Simulation summary

| Compound | Symmetry | Theory | Result |
|---|---|---|---|
| Ni2Ru3 | Cmmm | PET-OMat-S (machine-learned potential) | shear modulus (Hill average) 118.6 GPa; Young's modulus (Hill average) 307.0 GPa; Poisson's ratio (Hill average) 0.294; longitudinal speed of sound in a polycrystal 6.076 km/s; transverse speed of sound in a polycrystal 3.284 km/s; elastic Debye temperature 467.7 K |
| Al5NP3As | R3m | PBEsol | shear modulus (Hill average) 36.98 GPa; Young's modulus (Hill average) 97.72 GPa; elastic constant C11 135.2 GPa; elastic constant C12 75.08 GPa; elastic constant C13 53.17 GPa; elastic constant C33 189.3 GPa |
| Al4Cu2Rh | Cmmm | PET-OMAD-S (machine-learned potential) | shear modulus (Hill average) 74.86 GPa; Young's modulus (Hill average) 187.4 GPa; Poisson's ratio (Hill average) 0.252; longitudinal speed of sound in a polycrystal 6.312 km/s; transverse speed of sound in a polycrystal 3.635 km/s; elastic Debye temperature 496.9 K |
| AuCs3O | Pm-3m | PBEsol | shear modulus (Hill average) 6.81 GPa; Young's modulus (Hill average) 17.86 GPa; elastic constant C11 26.75 GPa; elastic constant C12 10.20 GPa; elastic constant C44 5.98 GPa; Poisson's ratio (Hill average) 0.311 |
| In2SbBi | P-4m2 | PET-OMAD-S (machine-learned potential) | shear modulus (Hill average) 17.43 GPa; Young's modulus (Hill average) 45.07 GPa; elastic constant C11 62.34 GPa; elastic constant C12 16.26 GPa; elastic constant C13 29.04 GPa; elastic constant C33 53.19 GPa |
| CaAl3Au4 | P4/mmm | PET-MAD-S 1.6 (machine-learned potential) | shear modulus (Hill average) 20.30 GPa; Young's modulus (Hill average) 56.90 GPa; elastic constant C11 135.2 GPa; elastic constant C12 72.64 GPa; elastic constant C13 79.21 GPa; elastic constant C33 136.2 GPa |
| ordered Co2Hf0.5Zr0.5Ge2 | Cmmm | PET-OMat-S (machine-learned potential) | shear modulus (Hill average) 67.93 GPa; Young's modulus (Hill average) 178.6 GPa; highest zone-centre vibration of the computed cell 344.1 cm⁻¹; energy of mixing from Co2ZrGe2 and Co2HfGe2 in the I4/mmm structure 0.286 meV/atom; Poisson's ratio (Hill average) 0.315; longitudinal speed of sound in a polycrystal 5.275 km/s |
| TiLiNaF6 | P312 | PET-MAD-S 1.6 (machine-learned potential) | shear modulus (Hill average) 30.58 GPa; Young's modulus (Hill average) 77.59 GPa; highest zone-centre vibration of the computed cell 588.9 cm⁻¹; Poisson's ratio (Hill average) 0.269; longitudinal speed of sound in a polycrystal 5.569 km/s; transverse speed of sound in a polycrystal 3.133 km/s |
| Zn3CaBa2O3S3 | R3 | optPBE-vdW | shear modulus (Hill average) 26.20 GPa; Young's modulus (Hill average) 68.48 GPa; highest zone-centre vibration of the computed cell 510.0 cm⁻¹; Poisson's ratio (Hill average) 0.307; longitudinal speed of sound in a polycrystal 4.609 km/s; transverse speed of sound in a polycrystal 2.432 km/s |
| ordered Mg0.5Zn0.5PbBr4 | C2/m | SevenNet-l3i5+D3(BJ) (machine-learned potential) | shear modulus (Hill average) 8.86 GPa; Young's modulus (Hill average) 22.69 GPa; highest zone-centre vibration of the computed cell 206.8 cm⁻¹; energy of mixing from MgPbBr4 and ZnPbBr4 in the P2/m structure -0.002 meV/atom; Poisson's ratio (Hill average) 0.280 |
| InSc2YN | P4/mmm | PET-MAD-S 1.6 (machine-learned potential) | shear modulus (Hill average) 66.43 GPa; Young's modulus (Hill average) 158.5 GPa; elastic constant C11 165.5 GPa; elastic constant C12 57.19 GPa; elastic constant C13 42.12 GPa; elastic constant C33 161.9 GPa |
| Al3NiPtRu | P4mm | SevenNet-l3i5 (machine-learned potential) | shear modulus (Hill average) 39.74 GPa; Young's modulus (Hill average) 110.9 GPa; elastic constant C11 220.8 GPa; elastic constant C12 165.4 GPa; elastic constant C13 154.3 GPa; elastic constant C33 211.0 GPa |
| GaAl2Sb3 | C222 | PBEsol | shear modulus (Hill average) 29.52 GPa; Young's modulus (Hill average) 74.72 GPa; Poisson's ratio (Hill average) 0.266; Vickers hardness (empirical estimate) 4.457 GPa; longitudinal speed of sound in a polycrystal 4.460 km/s |
| CuAgCa2S4 | C2/m | PET-OMAD-S (machine-learned potential) | shear modulus (Hill average) 21.10 GPa; Young's modulus (Hill average) 55.88 GPa; Poisson's ratio (Hill average) 0.324; longitudinal speed of sound in a polycrystal 4.577 km/s; transverse speed of sound in a polycrystal 2.334 km/s; elastic Debye temperature 285.2 K |
| TiSiC2 | P63mc | PET-OMAD-S (machine-learned potential) | shear modulus (Hill average) 77.32 GPa; Young's modulus (Hill average) 203.1 GPa; elastic constant C11 319.7 GPa; elastic constant C12 105.3 GPa; elastic constant C13 122.9 GPa; elastic constant C33 289.9 GPa |
| AlNiTa | P-6m2 | MACE-MPA-0 (machine-learned potential) | shear modulus (Hill average) 70.77 GPa; Young's modulus (Hill average) 188.3 GPa; elastic constant C11 293.3 GPa; elastic constant C12 154.5 GPa; elastic constant C13 138.3 GPa; elastic constant C33 231.9 GPa |
| WZn2MgO6 | R3 | PET-OMat-S (machine-learned potential) | shear modulus (Hill average) 69.42 GPa; Young's modulus (Hill average) 179.3 GPa; elastic constant C11 258.0 GPa; elastic constant C12 110.5 GPa; elastic constant C13 83.28 GPa; elastic constant C33 225.6 GPa |
| Ti6As | P-31m | PET-OMAD-S (machine-learned potential) | shear modulus (Hill average) 31.39 GPa; Young's modulus (Hill average) 85.34 GPa; elastic constant C11 172.2 GPa; elastic constant C12 74.25 GPa; elastic constant C13 63.35 GPa; elastic constant C33 164.0 GPa |
| MoTaN | P4/nmm | PET-OMAD-S (machine-learned potential) | shear modulus (Hill average) 160.1 GPa; Young's modulus (Hill average) 409.1 GPa; elastic constant C11 481.8 GPa; elastic constant C12 286.6 GPa; elastic constant C13 170.2 GPa; elastic constant C33 548.5 GPa |
| Ta2CaK2O7 | I4/mmm | PBEsol | shear modulus (Hill average) 60.41 GPa; Young's modulus (Hill average) 152.4 GPa; elastic constant C11 308.5 GPa; elastic constant C12 50.81 GPa; elastic constant C13 42.83 GPa |
| Sr2Zn4AlGaGe2 | Amm2 | PET-OMat-S (machine-learned potential) | shear modulus (Hill average) 34.61 GPa; Young's modulus (Hill average) 84.73 GPa; highest zone-centre vibration of the computed cell 299.4 cm⁻¹; energy of mixing from SrZn2GaGe and SrZn2AlGe in the I4mm structure 0.811 meV/atom; Poisson's ratio (Hill average) 0.224; longitudinal speed of sound in a polycrystal 4.250 km/s |
| InAuZr | P63mc | PET-OMAD-S (machine-learned potential) | shear modulus (Hill average) 42.85 GPa; Young's modulus (Hill average) 112.7 GPa; energy relative to the F-43m structure 21.76 meV/atom; Poisson's ratio (Hill average) 0.315; longitudinal speed of sound in a polycrystal 3.789 km/s; transverse speed of sound in a polycrystal 1.968 km/s |
| LaLuNSeF | C2/m | PBEsol | shear modulus (Hill average) 30.96 GPa; Young's modulus (Hill average) 80.14 GPa; highest zone-centre vibration of the computed cell 552.3 cm⁻¹; Poisson's ratio (Hill average) 0.294; longitudinal speed of sound in a polycrystal 3.866 km/s; transverse speed of sound in a polycrystal 2.087 km/s |
| InAuPd2 | P4/mmm | MACE-MPA-0 (machine-learned potential) | shear modulus (Hill average) 45.13 GPa; Young's modulus (Hill average) 121.7 GPa; elastic constant C11 185.2 GPa; elastic constant C12 99.86 GPa; elastic constant C13 117.5 GPa; elastic constant C33 158.4 GPa |
| Mg5S4Se | I4/mmm | PET-OMAD-S (machine-learned potential) | shear modulus (Hill average) 49.50 GPa; Young's modulus (Hill average) 120.4 GPa; elastic constant C11 135.8 GPa; elastic constant C12 38.12 GPa; elastic constant C13 37.15 GPa; elastic constant C33 138.9 GPa |
| Ga12RuFe3 | Amm2 | PET-OMat-S+D3(BJ) (machine-learned potential) | shear modulus (Hill average) 66.53 GPa; Young's modulus (Hill average) 167.1 GPa; highest zone-centre vibration of the computed cell 349.2 cm⁻¹; energy of mixing from FeGa3 and RuGa3 in the P42/mnm structure 5.081 meV/atom; Poisson's ratio (Hill average) 0.256; longitudinal speed of sound in a polycrystal 5.332 km/s |
| SnIn2Se | I-42d | PET-OMAD-S (machine-learned potential) | shear modulus (Hill average) 13.20 GPa; Young's modulus (Hill average) 35.61 GPa; elastic constant C11 49.50 GPa; elastic constant C12 35.21 GPa; elastic constant C13 33.09 GPa; elastic constant C33 51.27 GPa |
| Al2SiTe | I-42d | PET-OMat-S (machine-learned potential) | shear modulus (Hill average) 28.09 GPa; Young's modulus (Hill average) 71.71 GPa; elastic constant C11 78.74 GPa; elastic constant C12 39.81 GPa; elastic constant C13 40.38 GPa; elastic constant C33 82.53 GPa |
| ordered MgS0.6Se0.4 | I-4m2 | PBEsol | shear modulus (Hill average) 16.66 GPa; Young's modulus (Hill average) 45.27 GPa; elastic constant C11 82.08 GPa; elastic constant C12 31.52 GPa; elastic constant C13 47.47 GPa |
| Al6As5Sb | C222 | PET-OMAD-S+D3(BJ) (machine-learned potential) | shear modulus (Hill average) 34.87 GPa; Young's modulus (Hill average) 89.50 GPa; Poisson's ratio (Hill average) 0.283; Vickers hardness (empirical estimate) 5.266 GPa; longitudinal speed of sound in a polycrystal 5.415 km/s; transverse speed of sound in a polycrystal 2.978 km/s |
| ordered Cs0.2K0.4Rb0.4F | C2/m | PET-MAD-S 1.6+D3(BJ) (machine-learned potential) | shear modulus (Hill average) 14.40 GPa; Young's modulus (Hill average) 37.65 GPa; highest zone-centre vibration of the computed cell 256.4 cm⁻¹; energy of mixing from CsRb4F5 and CsK4F5 in the C2/m structure 2.475 meV/atom; Poisson's ratio (Hill average) 0.308; longitudinal speed of sound in a polycrystal 3.740 km/s |
| PtPd5V2 | I4/mmm | SevenNet-0 (machine-learned potential) | shear modulus (Hill average) 58.53 GPa; Young's modulus (Hill average) 157.2 GPa; highest zone-centre vibration of the computed cell 219.6 cm⁻¹; energy of mixing from VPt3 and VPd3 in the Pm-3m structure -9.524 meV/atom; Poisson's ratio (Hill average) 0.343; longitudinal speed of sound in a polycrystal 4.604 km/s |